Calculations on H trapped at a vacancy of N in TiTaN2 (space group I41/amd) with r²SCAN+rVV10 on rescaled r²SCAN geometries (remark: not checked against measurements; the real crystal is probably full of vacancies, unlike this ideal one) yield a log10 of the vacancy concentration per host atom required to trap 50% of the H at 100 °C of -33.3, a log10 of the vacancy concentration per host atom required to trap 50% of the H at 400 °C of -18.6 and a log10 of the vacancy concentration per host atom required to trap 50% of the H at 800 °C of -11.8.